Simulation summary

| Formula | Case | Method | Remark | Surface stress along the cell's 5.04 Å edge (positive if tensile) [N/m] | Surface stress perpendicular to the cell's 5.04 Å edge (positive if tensile) [N/m] | Magnitude of the shear surface stress along the cell's 5.04 Å edge [N/m] |
|---|---|---|---|---|---|---|
| a free-standing (001) film of 6 cation layers cut from tetragonal (P42/nmc) HfO2 | indexed on a 3.6 × 3.6 × 5.2 Å cell, with 2 × (O replaced by 2 F) on each face per 25 Å² cell | r2SCAN+rVV10 | not checked against measurements; it may have no barrier to the lower form; only metastable | -6.07 | -0.63 | 0.56 |